Computed values

crystal	symmetry	case	functional	remark	result
RaTe2	C2/c, monoclinic	-	mTASK	-	hole effective mass (harmonic mean over directions) 1.168 m_e
W3TaSe4Te4	Pmm2, orthorhombic	-	rVV10	-	lowest Γ-point phonon frequency excluding acoustic modes (imaginary reported as negative) 19.18 cm⁻¹
MnAl5	P-62m	+1.5% biaxial strain in the (0001) plane	r2SCAN	-	lowest Γ-point phonon frequency excluding acoustic modes (imaginary reported as negative) 183.6 cm⁻¹
WRu2VC4	Pmm2	-	PBEsol	without LO-TO splitting	highest phonon wavenumber at q = 0 (without LO–TO splitting) 770 cm⁻¹
In3BP3As	Cm	-	MACE-MPA-0 (machine-learned potential)	-	lowest Γ-point phonon frequency excluding acoustic modes (imaginary reported as negative) 44.82 cm⁻¹
Ba2CuNiO4	C2/m, monoclinic	(001) plane strained biaxially by -2%	r2SCAN	-	maximum atom-resolved spin moment 0.562 μB; E_strained − E_unstrained 8.163 meV/atom; mean in-plane stress σ∥ (positive = tensile) -4.252 GPa
SnPbSi2CGe3	Cm, monoclinic	-	r2SCAN	-	a-axis lattice constant 13.26 Å; length of lattice vector b 3.932 Å; unit cell dimension c 6.861 Å; crystal density 5.757 g/cc; mean nearest-neighbour distance 2.240 Å; conventional unit-cell parameter β 99.25 deg
Nb3W5	Pmm2	-	AM05	-	DOS near EF (about ±0.2 eV) 0.783 states/eV per atom